Compound	Space group	Case	Method	Remark	Result
h-BN	P63/mmc	Cu on B's site	r2SCAN+rVV10 with HSE06 band edges	a further charge may be stable; this method missed its lab check	highest stable charge 1 e; lowest stable charge -2 e
zinc-blende ZnSe	F-43m	interstitial Ni	HSE06	a lower state may be missing; a further charge may be stable; a charge may not be stable; this method missed its lab check	highest stable charge 2 e
Cu₂O	Pn3̄m	O-site B	HSE06	-	highest stable charge 1 e; lowest stable charge -1 e
rutile TiO₂	-	Ti-site B	HSE06	not checked against measurements	highest stable charge 3 e; lowest stable charge -1 e
ZnInGaO4	R3m	K on Ga's site	DD-RSH-CAM	a further charge may be stable	highest stable charge 0.00 e; lowest stable charge -2 e
3C-SiC	F-43m	Mg on Si's site	DD-RSH-CAM	-	highest stable charge 1 e; lowest stable charge -2 e
tetragonal perovskite BaTiO₃	-	Ti-site La	DD-RSH-CAM	the perfect host is probably unstable at 0 K; a further charge may be stable; this method missed its lab check	highest stable charge 0.00 e; lowest stable charge -1 e
zinc-blende GaP	F-43m	interstitial Cl	DD-RSH-CAM	a lower state may be missing; this method missed its lab check	highest stable charge 1 e; lowest stable charge -1 e
monoclinic As₂Se₃	P2₁/c	As-site Ge, Wyckoff position 4e, coordinated by 3 Se at 2.42 Å on average	DD-RSH-CAM	a further charge may be stable; this method missed its lab check	highest stable charge 1 e; lowest stable charge -1 e
ordered Sc₀.₁₂₅Al₀.₈₇₅N	Cm	N-site Cl, atomically ordered alloy, substitution at the 2a Wyckoff site, 4 neighbouring Al atoms, average site–Al distance 1.94 Å	HSE06	-	highest stable charge 2 e; lowest stable charge -1 e
1T-HfS₂	P3̄m1	Hf-site Ta	HSE06	this method missed its lab check	highest stable charge 1 e; lowest stable charge -1 e
α-Sb₂Te₃	-	Te-site C, substitutional on Wyckoff letter c (multiplicity 6), antimony coordination number 3, mean neighbour distance 3.00 Å	DD-RSH-CAM	a further charge may be stable; this method missed its lab check	highest stable charge 0.00 e; lowest stable charge -2 e
alpha-Si₃N₄	-	Si-site Ga, substitutional on Wyckoff letter c (multiplicity 6), nitrogen coordination number 4, mean neighbour distance 1.73 Å	r2SCAN with HSE06 band edges	a further charge may be stable; this method missed its lab check	highest stable charge 0.00 e; lowest stable charge -1 e
zinc-blende GaAs	-	Ga-site Zr	r2SCAN with HSE06 band edges	this method missed its lab check	highest stable charge 1 e; lowest stable charge 0.00 e
3R-MoS₂	-	Zn interstitial	DD-RSH-CAM	a further charge may be stable; a lower state may be missing; this method missed its lab check	highest stable charge 2 e; lowest stable charge 0.00 e
HfZrO4	Cmmm	interstitial Zn	DD-RSH-CAM	a lower state may be missing; a further charge may be stable; this method missed its lab check	highest stable charge 2 e; lowest stable charge 0.00 e
diamond-cubic Ge	-	substitutional Se dopant	HSE06	a further charge may be stable; a charge may not be stable; this method missed its lab check	highest stable charge 2 e
alpha-Al₂O₃	R3̄c	Al-site Mo	r2SCAN with HSE06 band edges	-	highest stable charge 3 e
α-SnO	-	Si interstitial	HSE06	a lower state may be missing; this method missed its lab check	highest stable charge 1 e; lowest stable charge 0.00 e
monoclinic Ga₂O₃	-	Ga-site Sn, at the 4i position with 6 O nearest neighbours at 2.00 Å on average	HSE06	this method missed its lab check	highest stable charge 1 e; lowest stable charge 0.00 e
wurtzite InN	-	H interstitial	DD-RSH-CAM	this method missed its lab check	highest stable charge 1 e; lowest stable charge 0.00 e
YAG (Y₃Al₅O₁₂)	-	Ti interstitial	r2SCAN with HSE06 band edges	a lower state may be missing; a further charge may be stable	highest stable charge 4 e; lowest stable charge 0.00 e
cubic diamond (C)	-	substitutional Nb dopant	DD-RSH-CAM	-	highest stable charge 1 e; lowest stable charge -1 e
alpha-GeSe	Pnma	Se-site O	HSE06	a charge may not be stable	highest stable charge 0.00 e; lowest stable charge -2 e